{"compound": "bare Cu(110)", "system": "band of the Mo-Cl stretch of Cl bonded to Cu and Mo (one mode per cell) at the reacting site after the step MoO2Cl2 → MoO2Cl* + Cl*, 1.1 nm² cell", "method": "r2SCAN+rVV10", "remark": "the product may have lower forms", "mean length of the stretching bonds [Å]": 2.364, "Cartesian force constant between the bond's two atoms (along the bond) [eV/Å²]": 8.7, "share of the named motion in the band [%]": 71}
{"compound": "TaCl5 on hydroxylated β-Ga2O3(010) (5.8 terminal and 5.8 bridging OH per nm²)", "system": "coverage 0.73 per nm², intact", "method": "RPBE-D3//r2SCAN+rVV10", "remark": "not checked against measurements; a bond of the surface opens", "adsorption energy (negative if bound) [eV]": -1.75}
{"compound": "F-terminated monoclinic HfO2(001) (7.6 bridging F/nm²)", "system": "C atom (bonded to 3 H and N; one of 8 alike) of intact adsorbed Hf(NMe2)4, coverage 0.95 per nm²", "method": "r2SCAN+rVV10", "remark": "one of several forms of this termination; the surface is metastable, as it has a lower form", "shortest bond length C-H [Å]": 1.09, "longest bond length C-H [Å]": 1.10, "bond length C-N [Å]": 1.47, "height above the adsorbate-free surface's top heavy atom [Å]": 1.9}
{"compound": "2H-MoSe2 (P63/mmc) with 6.25% of the Se atoms replaced by Te (2.0×10²¹ cm⁻³)", "system": "bulk layered crystal, periodic array of neutral dopants, at the undoped r2SCAN+rVV10 lattice, no spin-orbit coupling", "method": "TASK on r2SCAN+rVV10 geometries", "remark": "not checked against measurements", "shift of the valence band edge on doping (aligned at the host's cores) [eV]": 0.027, "spectral weight kept by the valence band edge [%]": 98, "share of the valence band edge on Te [%]": 1.2, "shift of the conduction band edge on doping (aligned at the host's cores) [eV]": -0.034, "spectral weight kept by the conduction band edge [%]": 97, "share of the conduction band edge on Te [%]": 4.1}
{"compound": "fluorinated α-Al2O3(1-102) with 8.2 terminal F and 8.2 μ-F per nm²", "system": "etch step *AlF + *O + HF(g) + HF(g) → *AlF-F + *O-H + HF(g), where F is shared with Al (HF splitting its H-F bond over AlF and O, with a second HF as the proton's relay), at a site with one Al that starts bonded to O at 1.83, O at 1.85, O at 1.88, O at 1.94, O at 2.00 and F at 1.93 Å, 1.22 nm² cell", "method": "rev-vdW-DF2//r2SCAN+rVV10", "remark": "not checked against measurements; other bonds change too; the product isn't quite the equation's; the surface is metastable, as it has a lower form", "reaction energy (from the separated reactants to the separated products) [eV]": -0.98, "reaction energy (from the separated reactants to the adsorbed products, before desorption) [eV]": -1.90, "desorption energy of the gaseous product [eV]": 0.92}
{"compound": "splitting of adsorbed CH into adsorbed carbon and hydrogen atoms on the iridium (111) surface already carrying 9.7 oxygen atoms per square nanometer", "system": "1.03 nm² cell", "method": "r2SCAN+rVV10//rev-vdW-DF2", "remark": "the same calculation in rev-vdW-DF2 missed its lab check on clean surfaces' barriers; the layer rearranges into a higher form than its reference, and a lower one may exist; the barrier may be too high, as the path starts above the reactants' lowest state; the search may have missed a lower arrangement of the layer", "activation barrier from the adsorbed reactant [eV]": 1.58, "reverse activation barrier from the separately adsorbed products [eV]": 0.12}
{"compound": "HfC", "space_group": "Fm-3m, No. 225", "system": "Al diffusing by the vacancy mechanism, on C's site, paired with a vacancy of C, rich limits set by the pure elements or spontaneous vacancies, ignoring other compounds", "method": "DFT (r2SCAN)", "remark": "this method missed its lab check; diffusion in real samples may be far faster", "activation energy of diffusion with equilibrium vacancies (Hf-rich) [eV]": 2.92, "activation energy of diffusion with equilibrium vacancies (C-rich) [eV]": 4.37}
{"compound": "otherwise hydrogen-terminated Si(110) surface", "system": "band of the bend of SiH bonded to three Si (mixed with the bend of SiH bonded to Ge and two Si; 4 modes per cell) beside the reacting site before the step SiH2Cl2(g) → SiH2Cl* + Cl* (at two bonded surface atoms (bare Si and bare Ge)), 1.3 nm² cell", "method": "r2SCAN+rVV10", "harmonic wavenumber (intensity-weighted mean) [cm-1]": 625, "harmonic wavenumber with D in place of H [cm-1]": 467}